Calculated properties

Within r2SCAN, the (Mg(Hf) + v(O)) complex in HfZrO4 (HZO) (Pc) (2Hf+2Zr-coordinated O site (mean 2.19 Å), net spin polarization 1 μB in the -1 charge state and 0 μB in the -2 charge state, -1 state taken in its metastable configuration) (remark: this method missed its lab check) is found to have an E(−1/−2) - E_VBM of 3.57 eV and an E_CBM - E(−1/−2) of 0.90 eV.